r2SCAN run on HfTiRh2Bi2 in Pm finished: E_hull = 6 meV per atom, energy of cohesion = 5.08 eV per atom, density ρ = 11.25 g cm⁻³, SOC-corrected formation energy = -0.615 eV per atom
r²SCAN+U run on Li2AgNiF6 in P1 finished: silver 4d occupation number per atom = 9.3, VBM-referenced center of mass of the occupied Ag 4d partial DOS = -2.53 eV, nickel 3d occupation number per atom = 8.1, VBM-referenced center of mass of the occupied Ni 3d partial DOS = -2.10 eV, fluorine 2p occupation number per atom = 5.7, VBM-referenced center of mass of the occupied F 2p partial DOS = -3.37 eV
r²SCAN+U run on MgVF6 in P-1 finished: μ_V = 0.79 Bohr magnetons
r²SCAN+rVV10 run on LiInSe2 in Pna21 finished: indium 5s occupation number per atom = 1.0, VBM-referenced center of mass of the occupied In 5s partial DOS = -5.48 eV, indium 5p occupation number per atom = 1.6, selenium 4p occupation number per atom = 4.8, VBM-referenced center of mass of the occupied Se 4p partial DOS = -1.58 eV